Simulation summary

Within DFT-r2SCAN, a Ga atom (neighbours O at 1.88, 1.89, 1.95, 1.99 and 2.09 Å; nearest metal Zn at 3.08 Å; 2.48 Å from the defect) at interstitial H (charge +1; as a hydroxyl; nearest metals Ga at 2.4 Å, Ga at 2.5 Å, Zn at 2.7 Å, Ga at 3.0 Å and Ga at 3.1 Å) in amorphous InGaZnO₄ (remark: such values missed their lab check; a learned potential made the glass) is found to have a nuclear quadrupole coupling constant C_Q of ⁷¹Ga of -17.7 MHz and a η (EFG) of 0.58.